Crystal; Space group; Case; Theory; Result
Cd1 In1 Mo1 O6 Sn1; R3; -; r²SCAN+U; "largest atomic moment 1.76 μB; magnetisation 0.00 T; lead of parallel spins over the best other order -2 meV per magnetic atom"
Cr1 F8 Ti1; I4/mcm; -; r²SCAN+U+rVV10; "largest atomic moment 1.58 μB; magnetisation 0.00 T; lead of parallel spins over the best other order -26 meV per magnetic atom"
Br2 Cd1 Cl3; P-1; (1-12) surface plane; r²SCAN+rVV10; ionization energy 6.24 eV
Al1 Cr2 Ru3; P-3m1; (01-12) surface plane; r²SCAN; surface energy 2.78 J/m²
Li2CoP4O12; P2/c; -; HSE; volume 13.7 Å³ per atom
MnF3 (manganese(III) fluoride); P6/m; start: HSE06; spin-polarised G0W0 from HSE06; margin from the conduction edge up to the lowest empty d level by G0W0 from HSE06 0.00 eV
Au1 O2 Ru1; Pmn21; -; r²SCAN; "density 10.95 g/cm³; energy above competing phases 61 meV/atom; cohesive energy 4.68 eV/atom; states at Fermi level 0.37 per eV per atom"
Fe1 Ir3; I-43m; -; r²SCAN; calculated band gap 0.00 eV